Simulation summary

1. AgKTe (P4/nmm): r²SCAN+rVV10 theoretical min. direct gap 1.28 eV
2. Tl2SbF5 (P4mm): HSE06 hybrid DFT theoretical min. direct gap 5.03 eV
3. stannous oxide (Pca2_1): HSE06 hybrid DFT theoretical min. direct gap 2.99 eV [experiment: SnO (P4/nmm): smallest direct gap 2.27 eV]
4. CaCsSb (P6_3/mmc): r²SCAN+rVV10 theoretical min. direct gap 0.81 eV
5. Li2ZrC3N6 (R-3c): HSE06 hybrid DFT theoretical min. direct gap 3.45 eV
6. SnInTe (R-3m): HSE06 hybrid DFT theoretical min. direct gap 0.33 eV
7. niobium dioxyfluoride (P-6m2): DFT (PBEsol) theoretical min. direct gap 2.82 eV [experiment: NbO2F (ReO3 type, Pm-3m): optical gap 3.1 eV (diffuse reflectance)]
8. KRbS (Pnma): r2SCAN meta-GGA theoretical min. direct gap 2.86 eV
9. SnPtS (Pca2_1): HSE06 hybrid DFT theoretical min. direct gap 1.22 eV
10. orthorhombic zinc germanium nitride: HSE06 hybrid DFT theoretical min. direct gap 3.25 eV [experiment: band gap 3.2 eV]
11. PtTl2Br4 (Cmmm): HSE06 hybrid DFT theoretical min. direct gap 2.26 eV
12. KTl3F4 (P4mm): HSE06 hybrid DFT theoretical min. direct gap 3.65 eV
13. H4F5Cl (P2_1): HSE06 hybrid DFT theoretical min. direct gap 4.28 eV
14. hollandite TiO2 (I4/m): HSE06 hybrid DFT theoretical min. direct gap 4.27 eV [experiment: TiO2 (anatase, I41/amd): smallest direct gap 3.5 eV]
15. CdCaSrO3 (C2/m): HSE06 hybrid DFT theoretical min. direct gap 4.03 eV, mass density 5.48 g cm⁻³, formation energy with respect to competing phases 25 meV per atom
16. Ga6RuMo (Cmmm): r2SCAN meta-GGA theoretical min. direct gap 0.38 eV